{"compound": "Zn3ZrTi2N6", "space_group": "P31m", "method": "r2SCAN meta-GGA", "average ε_∞": 9.647, "static refractive index n(0) averaged over directions": 3.106}
{"compound": "KTe", "space_group": "Pbam", "system": "ε_biax = -0.8% in the (001) plane", "method": "r2SCAN meta-GGA", "remark": "doubtful", "average ε_∞": 6.281, "static refractive index n(0) averaged over directions": 2.506}
{"compound": "KIrTe2", "space_group": "P63/mmc", "method": "DFT (PBEsol)", "remark": "doubtful", "average ε_∞": 13.05, "static refractive index n(0) averaged over directions": 3.613}
{"compound": "Cs2SCl4Br2", "space_group": "I4/mmm", "method": "r2SCAN meta-GGA", "average ε_∞": 3.564, "static refractive index n(0) averaged over directions": 1.888, "birefringence n_∥ − n_⊥ relative to the optic axis": 0.116}
{"compound": "CsRbGa2O4", "space_group": "I-4", "method": "r²SCAN+D4", "average ε_∞": 3.189, "static refractive index n(0) averaged over directions": 1.786, "birefringence n_∥ − n_⊥ relative to the optic axis": -0.023}
{"compound": "Na2LaSbTe4", "space_group": "P2/m", "method": "r2SCAN meta-GGA", "average ε_∞": 9.310, "static refractive index n(0) averaged over directions": 3.051}
{"compound": "BeS", "space_group": "F-43m", "system": "using the BeSe cell parameters", "method": "DFT (PBEsol)", "average ε_∞": 5.165, "static refractive index n(0) averaged over directions": 2.273, "birefringence n_∥ − n_⊥ relative to the optic axis": 0.000}
{"compound": "Sc2In3Ga3N8", "space_group": "P3m1", "method": "DFT (PBEsol)", "remark": "doubtful", "average ε_∞": 7.460, "static refractive index n(0) averaged over directions": 2.731}
{"compound": "Y6MoO12", "space_group": "R-3", "system": "uniaxial strain ∥ [11-20]: -1.5%", "method": "r²SCAN+D3(BJ)", "average ε_∞": 4.458, "static refractive index n(0) averaged over directions": 2.111}
{"compound": "scheelite-type ZrGeO4", "method": "AM05", "average ε_∞": 4.893, "static refractive index n(0) averaged over directions": 2.212, "birefringence n_∥ − n_⊥ relative to the optic axis": -0.060}
{"compound": "CsKGa2S4", "space_group": "I422", "method": "DFT (PBEsol)", "average ε_∞": 4.743, "static refractive index n(0) averaged over directions": 2.178, "birefringence n_∥ − n_⊥ relative to the optic axis": 0.262}
{"compound": "Cd5In2S8", "space_group": "I-4m2", "method": "r²SCAN+D3(BJ)-ATM", "average ε_∞": 5.425, "static refractive index n(0) averaged over directions": 2.329}